CrNb5 [Cmmm, No. 65], biaxial ε∥ = +1%, (001) plane by DFT (r2SCAN) -> cell parameter a 4.753 Å, b lattice parameter 13.46 Å, c lattice constant 3.202 Å, ρ 8.375 g cm⁻³, average nearest-neighbor distance 2.688 Å, smallest first-neighbour distance of niobium 2.633 Å
ScCoC2 [P4/nmm] by SOGGA -> volume per atom 10 Å³/atom
HgMn3S4 [Pmm2, No. 25], cell parameters taken from Cd3HgS4 by DFT (LDA) -> net magnetic moment μ 1.9 μB/atom
CSe2 [P42/mnm], started as P42/mnm by r2SCAN+D3(BJ) -> computed band gap 2.5 eV
rhombohedral AlBiO3 [R3c, No. 161], biaxial ε∥ = -1%, (10-10) plane by DFT-PBEsol -> volume per atom 11 Å³/atom
γ-TeO2 [P212121], -1% uniaxial strain along [001] by HSE06+BSE -> median energy of optical transitions 6.196 eV
HfTi3O8 [P422] by MACE-MPA-0 (machine-learned potential) -> volume per atom 10 Å³/atom
ordered Ta0.5Nb0.5W3 [P4/mmm, No. 123] by r2SCAN-L (remark: doubtful: the k-mesh, or the interpolation on it, may be too coarse) -> average DOS within approximately ±0.2 eV of the Fermi level 0.388 states/eV per atom
Cu2Ni [Cmcm, No. 63] by DFT-PBEsol -> ρ 9.407 g cm⁻³, average nearest-neighbor distance 2.471 Å, cell parameter a 3.542 Å, b lattice parameter 10.47 Å, c lattice constant 3.537 Å, mean distance between the copper site and the 12 closest atoms 2.493 Å
KNdO2 [R-3m, No. 166], biaxial ε∥ = +1.5%, (10-10) plane by DFT-PBEsol -> net magnetic moment μ 0.8 μB/atom
CH4N2Se [P4/nmm] by rev-vdW-DF2 -> volume per atom 12 Å³/atom
dichromium nitride [P42/mnm, No. 136] by DFT (r2SCAN) -> average DOS within approximately ±0.2 eV of the Fermi level 1.114 states/eV per atom, ΔE relative to P-31m 72.69 meV atom⁻¹